SrBeSbH [P3m1] / r²SCAN0 / calculated band gap 2.80 eV
ordered PtSe1.2Te0.8 [P3m1], +0.75% [11-20] uniaxial strain / HSE06+D3(BJ) / volume 20.6 Å³/atom
HfTaN [Pmn2_1] / DFT (LDA) (remark: doubtful: it includes the strain energy of another functional's geometry) / energy of formation -1.36 eV/atom
Al6As5N [P31m] / r²SCAN+rVV10 / energy of mixing from AlN and AlAs in the P63mc structure 107.4 meV/atom
Cu2Ga2SeS3 [C2] / DFT-PBEsol (remark: doubtful) / static permittivity 11.9
InAl3N3Sb [P3m1] / DFT (LDA) / density of states within about 0.2 eV of the Fermi level 0.181 states/eV per atom
PdNb2S4Se2 [C2/m] / r²SCAN+D3(BJ) / volume 20.1 Å³/atom
MgCdZn2S4 [R3m] / MS1 / hole mass (harmonic mean over directions) 0.586 m_e
SrCa2Te3 [P-3m1] / DFT (LDA) (remark: without LO-TO splitting) / top optical phonon 222 cm-1
TiRuCoGa [F-43m], P = 8 GPa / BEEF-vdW / volume 12.9 Å³/atom
SrCaRh2Zn [Imm2] / PET-OMat-S (machine-learned potential) (remark: without LO-TO splitting) / top optical phonon 207 cm-1
Sr2P [R-3m] / r²SCAN+D3(BJ) / volume 41.8 Å³/atom
TiBiTe2 [P-6m2] / PET-OMat-S (machine-learned potential) / elastic constant C44 18.87 GPa / Poisson's ratio (Hill average) 0.280
Pd3TeSe5 [R3] / MACE-MPA-0 (machine-learned potential) / energy of formation -0.29 eV/atom
Cs2PdTe2 [Immm] / DFT-PBEsol / energy of formation -0.83 eV/atom
ordered YTe1.25Se0.75 [Fmm2] / PET-MAD-S 1.6 (machine-learned potential) (remark: doubtful: the cell and its end members may not have kept one structure) / energy of mixing from YTe2 and YSe2 in the P4/nmm structure 38.96 meV/atom
ScSb2InO6 [R3] / DFT-r2SCAN (remark: doubtful) / mean electron mass 0.65 m_e
Cs3RbNi2O4 [Amm2] / BEEF-vdW / volume 27.5 Å³/atom
In2Ga4As3NSb2 [P1] / DFT-r2SCAN / density 5.716 g/cm³ / mean distance to the nearest neighbour 2.310 Å / lattice constant a 7.020 Å / lattice constant b 7.048 Å / lattice constant c 7.078 Å / mean distance from As to its 4 nearest neighbours 2.532 Å
BeAg2PbO4 [I-4] / DFT-PBEsol / calculated band gap 0.00 eV
LaTiO [P4/nmm] / DFT-PBEsol / net moment 0.29 μB/atom
Nb2Ru [P-3m1], at the lattice parameters of Hf2Ru / DFT-HSE06 (remark: without LO-TO splitting) / top optical phonon 208 cm-1
AuRhCuZn [F-43m] / DFT-r2SCAN / density of states within about 0.2 eV of the Fermi level 0.202 states/eV per atom / mean Fermi velocity 8.612 10⁵ m/s / Drude plasma energy (mean over directions) 5.439 eV / resistivity times mean free path, ρλ (mean over directions) 14.84 10⁻¹⁶ Ω m²
CdHgZn2S4 [Cm] / DD-r²SCANH / calculated smallest direct gap 2.369 eV